## YSeO3F [P21/m], +1.5% uniaxial strain along [100]
r2SCAN meta-GGA results
E_strained − E_unstrained: 1.671 meV/atom
uniaxial stress (+ tensile, − compressive): 2.119 GPa

## alpha-calcium fluoride
AFQMC results
B_0: 87 GPa
lab value: bulk modulus 86.3 GPa (isothermal)

## Mo4TaNb [Cmm2]
r2SCAN+D3(BJ)-ATM+SOC results
D(E) averaged from about 0.2 eV below to about 0.2 eV above E_F: 0.513 states/eV per atom

## Y3LaSb2Se2 [Pm], biaxial ε_∥ = -1.5%, (100) plane
r2SCAN meta-GGA results
D(E) averaged from about 0.2 eV below to about 0.2 eV above E_F: 0.397 states/eV per atom
E_strained − E_unstrained: 4.092 meV/atom
average in-plane stress (σ_xx + σ_yy)/2 (tensile > 0): -1.571 GPa

## NbTiZrN3 [I4mm]
HSE12s results
cell volume per atom: 10.6 Å^3/atom

## La2Zn3Ge [Pmm2]
SOGGA11 results
cell volume per atom: 24.6 Å^3/atom

## PtLaGe2Si [I4mm]
r2SCAN meta-GGA results
D(E) averaged from about 0.2 eV below to about 0.2 eV above E_F: 0.249 states/eV per atom

## Sn2TiSe6 [C2/m]
rVV10 results
D(E) averaged from about 0.2 eV below to about 0.2 eV above E_F: 0.365 states/eV per atom
G_H: 15.62 GPa
E_VRH: 41.01 GPa
Poisson's ratio ν_H in the Hill approximation: 0.313

## Cu3Rh [I4/mmm]
r2SCAN meta-GGA results
cell volume per atom: 12.1 Å^3/atom

## Rh2TaB4 [Immm]
HISS results
cell volume per atom: 9.3 Å^3/atom

## Nb5Pb3 [Cmmm]
DFT-LDA results
D(E) averaged from about 0.2 eV below to about 0.2 eV above E_F: 0.722 states/eV per atom

## GaIn4BSb6 [C222]
PET-OMat-S (machine-learned potential) results
lowest q = 0 optical phonon frequency ν_opt (minus sign if imaginary): 37.91 cm⁻¹